First-principles data

[r²SCAN] (01-12) BeGeF6 surface in R-3, No. 148: VBM depth below vacuum = 10.89 eV
[r2SCAN+U] (0001) Ni2Ga2Ge2O9 surface in P-3c1, No. 165: VBM depth below vacuum = 6.13 eV
[r²SCAN] (110) ordered Sn0.75Ge0.25 surface in P-4m2, No. 115: VBM depth below vacuum = 4.66 eV
[r2SCAN+rVV10] LuS2 in P21/c, (112) surface: VBM depth below vacuum = 4.89 eV
[r2SCAN+rVV10] (001) CdGa6As4Se4 surface in P-42m, No. 111: VBM depth below vacuum = 4.92 eV
[r2SCAN+rVV10] (100) stibnite antimony sulfide surface: VBM depth below vacuum = 5.70 eV
[r²SCAN] (10-11) ordered K0.5Li0.5O surface in P63/mmc, No. 194: VBM depth below vacuum = 2.65 eV
[r²SCAN] (10-14) AcScO3 surface in R-3c, No. 167: VBM depth below vacuum = 5.85 eV